crystal & symmetry & case & method & result \\
\hline
Mg₅Hg₃S₇Se & P3m1 & - & rSCAN & hole eff. mass (directional harmonic avg.) 0.465 m_e \\
cesium hexafluororhenate(IV) (Cs₂ReF₆) & P3̄m1 & -0.75% biaxial strain in the (0001) plane & HSE06 & maximum atom-resolved spin moment 1.552 μB \\